First-principles data

DFT-PBEsol gives TiPt4Al [Cmmm] a volume of 15 Å^3/atom.